Computed values

compound  space group  system  method  result
TiAu4  I4/m  (001) surface, 5.9 Å film  DFT-PBEsol  density of states within about 0.2 eV of the Fermi level 0.934 states/eV per atom
In2PAs  -  (11-20) film, about 10 Å thick ({110} on the underlying cubic axes)  PW91  density of states within about 0.2 eV of the Fermi level 0.552 states/eV per atom
titanium tantalum cobalt silicide TiTaCo2Si2  Pmn21, orthorhombic  (100) surface, 5.5 Å film  DFT-PBEsol  density of states within about 0.2 eV of the Fermi level 0.907 states/eV per atom
RuB2  Pmmn  (100) surface, 8.6 Å film  BLYP  density of states within about 0.2 eV of the Fermi level 0.296 states/eV per atom
Ag-Cu compound AgCu  C2/m, monoclinic  (001) surface, 17.2 Å film  DFT-PBEsol  density of states within about 0.2 eV of the Fermi level 0.302 states/eV per atom
rhodium germanide (RhGe)  Pnma, orthorhombic  (100) surface, 11.4 Å film  DFT-PBE  density of states within about 0.2 eV of the Fermi level 0.572 states/eV per atom
tantalum vanadium hydride TaVH  Cm, monoclinic  (010) surface, 8.1 Å film  DFT-PBEsol  density of states within about 0.2 eV of the Fermi level 0.864 states/eV per atom
rock-salt tantalum carbide  -  (110) surface, 7.9 Å film  DFT-PBEsol  density of states within about 0.2 eV of the Fermi level 0.463 states/eV per atom
CsCl-type HfOs  -  (110) surface, 6.8 Å film  DFT-PBEsol  density of states within about 0.2 eV of the Fermi level 0.855 states/eV per atom
ordered W0.8Mo0.2  Fmmm, orthorhombic  (010) surface, 6.7 Å film  revPBE  density of states within about 0.2 eV of the Fermi level 0.918 states/eV per atom
Ni-Ga-Sn compound Ni3Ga2Sn2  C2/m, monoclinic  -  optB86b-vdW  density of states within about 0.2 eV of the Fermi level 0.344 states/eV per atom
Li-Pt compound LiPt  -  (11-20) thin film, about 8 Å thick, with In for the outermost Li  DFT (LDA)  density of states within about 0.2 eV of the Fermi level 0.529 states/eV per atom
B2 MgY  Pm-3m, cubic  (110) surface, 16.1 Å film  DFT (r2SCAN)  density of states within about 0.2 eV of the Fermi level 1.246 states/eV per atom
ordered Ga0.25Al0.75  C2/m, monoclinic  -  DFT-PBE  density of states within about 0.2 eV of the Fermi level 0.409 states/eV per atom
nickel disilicide (NiSi2)  P-3m1, trigonal  -  DFT-PBE  density of states within about 0.2 eV of the Fermi level 0.291 states/eV per atom; mean Fermi velocity 9.724 10⁵ m/s
sodium thallide (NaTl)  Pm-3m, cubic  (110) surface, 8.1 Å film  PBE+D3(BJ)  density of states within about 0.2 eV of the Fermi level 0.629 states/eV per atom